Calculated properties

Crystal	System	Method	Remark	Result
neutral Kr atom interacting with a neutral In atom in vacuum	Φ = V/V$_C$, with V$_C$ the bare-nucleus Coulomb repulsion, lowest electronic state found	scalar-relativistic r²SCAN	not checked against measurements	interatomic screening function at 3.5 Å separation -2.23e-06
neutral C atom interacting with a neutral Ca atom in vacuum	Φ = V/V$_C$, with V$_C$ the bare-nucleus Coulomb repulsion, lowest electronic state found	scalar-relativistic r²SCAN	not checked against measurements	interatomic screening function at 0.8 Å separation 0.0306; interatomic screening function at 0.9 Å separation 0.0196; interatomic screening function at 1 Å separation 0.0126; interatomic screening function at 1.1 Å separation 0.00811; interatomic screening function at 1.2 Å separation 0.00525; interatomic screening function at 1.3 Å separation 0.00330
neutral Li atom interacting with a neutral Ru atom in vacuum	Φ = V/V$_C$, with V$_C$ the bare-nucleus Coulomb repulsion, lowest electronic state found	scalar-relativistic r²SCAN	not checked against measurements	interatomic screening function at 0.8 Å separation 0.0258; interatomic screening function at 0.9 Å separation 0.0177; interatomic screening function at 1 Å separation 0.0119; interatomic screening function at 1.1 Å separation 0.00799; interatomic screening function at 1.2 Å separation 0.00536; interatomic screening function at 1.3 Å separation 0.00367
neutral Al atom interacting with a neutral Cl atom in vacuum	Φ = V/V$_C$, with V$_C$ the bare-nucleus Coulomb repulsion, lowest electronic state found	scalar-relativistic r²SCAN	not checked against measurements	interatomic screening function at 1.5 Å separation 0.00129; interatomic screening function at 1.6 Å separation -0.000284; interatomic screening function at 1.8 Å separation -0.00223
neutral Sn atom interacting with a neutral Au atom in vacuum	Φ = V/V$_C$, with V$_C$ the bare-nucleus Coulomb repulsion, lowest electronic state found	scalar-relativistic r²SCAN	not checked against measurements	interatomic screening function at 0.4 Å separation 0.0603; interatomic screening function at 0.45 Å separation 0.0473; interatomic screening function at 0.5 Å separation 0.0379; interatomic screening function at 0.6 Å separation 0.0254; interatomic screening function at 0.7 Å separation 0.0171; interatomic screening function at 0.8 Å separation 0.0116
neutral Cu atom interacting with a neutral Hf atom in vacuum	Φ = V/V$_C$, with V$_C$ the bare-nucleus Coulomb repulsion, lowest electronic state found	scalar-relativistic r²SCAN	not checked against measurements	interatomic screening function at 0.8 Å separation 0.0107; interatomic screening function at 0.9 Å separation 0.00701
neutral Cu atom interacting with a neutral Pb atom in vacuum	Φ = V/V$_C$, with V$_C$ the bare-nucleus Coulomb repulsion, lowest electronic state found	scalar-relativistic r²SCAN	not checked against measurements; lacks spin-orbit coupling, which matters here	interatomic screening function at 1.6 Å separation 0.000536; interatomic screening function at 1.8 Å separation 0.000163; interatomic screening function at 2 Å separation -2.27e-05; interatomic screening function at 2.2 Å separation -0.000112
an isolated pair of neutral V and Y atoms	lowest electronic state found, the interaction energy over the bare nuclei's repulsion	scalar-relativistic r²SCAN	not checked against measurements; r2SCAN's free V atom has a configuration that isn't the lowest in CCSD(T)	interatomic screening function at 0.9 Å separation 0.0129; interatomic screening function at 1 Å separation 0.00900; interatomic screening function at 1.1 Å separation 0.00617; interatomic screening function at 1.2 Å separation 0.00418; interatomic screening function at 1.3 Å separation 0.00278; interatomic screening function at 1.4 Å separation 0.00178
neutral Sc atom interacting with a neutral Cs atom in vacuum	Φ = V/V$_C$, with V$_C$ the bare-nucleus Coulomb repulsion, lowest electronic state found	scalar-relativistic r²SCAN	not checked against measurements	interatomic screening function at 0.6 Å separation 0.0387; interatomic screening function at 0.7 Å separation 0.0270; interatomic screening function at 0.8 Å separation 0.0198; interatomic screening function at 0.9 Å separation 0.0150; interatomic screening function at 1 Å separation 0.0114; interatomic screening function at 1.1 Å separation 0.00851
neutral Na atom interacting with a neutral Nb atom in vacuum	Φ = V/V$_C$, with V$_C$ the bare-nucleus Coulomb repulsion, lowest electronic state found	scalar-relativistic r²SCAN	not checked against measurements	interatomic screening function at 1.1 Å separation 0.00975; interatomic screening function at 1.2 Å separation 0.00711; interatomic screening function at 1.3 Å separation 0.00513; interatomic screening function at 1.4 Å separation 0.00369; interatomic screening function at 1.5 Å separation 0.00266; interatomic screening function at 1.6 Å separation 0.00194
neutral Mn atom interacting with a neutral Te atom in vacuum	Φ = V/V$_C$, with V$_C$ the bare-nucleus Coulomb repulsion, lowest electronic state found	scalar-relativistic r²SCAN	not checked against measurements	interatomic screening function at 0.7 Å separation 0.0238; interatomic screening function at 0.8 Å separation 0.0170; interatomic screening function at 0.9 Å separation 0.0123; interatomic screening function at 1 Å separation 0.00893; interatomic screening function at 1.1 Å separation 0.00635; interatomic screening function at 1.2 Å separation 0.00449
neutral S atom interacting with a neutral Se atom in vacuum	Φ = V/V$_C$, with V$_C$ the bare-nucleus Coulomb repulsion, lowest electronic state found	scalar-relativistic r²SCAN	not checked against measurements	interatomic screening function at 0.2 Å separation 0.260; interatomic screening function at 0.25 Å separation 0.201; interatomic screening function at 0.3 Å separation 0.156; interatomic screening function at 0.35 Å separation 0.124; interatomic screening function at 0.4 Å separation 0.101; interatomic screening function at 0.45 Å separation 0.0838
neutral Rb atom interacting with a neutral Lu atom in vacuum	Φ = V/V$_C$, with V$_C$ the bare-nucleus Coulomb repulsion, lowest electronic state found	scalar-relativistic r²SCAN	not checked against measurements	interatomic screening function at 2.4 Å separation 0.000104; interatomic screening function at 2.6 Å separation 5.43e-05; interatomic screening function at 2.8 Å separation 2.24e-05; interatomic screening function at 3 Å separation 2.48e-06; interatomic screening function at 3.25 Å separation -9.37e-06
neutral Co atom interacting with a neutral Ag atom in vacuum	Φ = V/V$_C$, with V$_C$ the bare-nucleus Coulomb repulsion, lowest electronic state found	scalar-relativistic r²SCAN	not checked against measurements; r2SCAN's free Co atom has a configuration that isn't the lowest in CCSD(T)	interatomic screening function at 1.6 Å separation 0.000698; interatomic screening function at 1.8 Å separation 0.000185; interatomic screening function at 2 Å separation -6.6e-05; interatomic screening function at 2.2 Å separation -0.000180
an isolated pair of neutral Tc and Cd atoms	lowest electronic state found, the interaction energy over the bare nuclei's repulsion	scalar-relativistic r²SCAN	not checked against measurements	interatomic screening function at 0.35 Å separation 0.0969; interatomic screening function at 0.4 Å separation 0.0759; interatomic screening function at 0.45 Å separation 0.0609; interatomic screening function at 0.5 Å separation 0.0499; interatomic screening function at 0.6 Å separation 0.0344; interatomic screening function at 0.7 Å separation 0.0233
neutral Sc atom interacting with a neutral Hf atom in vacuum	Φ = V/V$_C$, with V$_C$ the bare-nucleus Coulomb repulsion, lowest electronic state found	scalar-relativistic r²SCAN	not checked against measurements	interatomic screening function at 0.7 Å separation 0.0196; interatomic screening function at 0.8 Å separation 0.0132; interatomic screening function at 0.9 Å separation 0.00896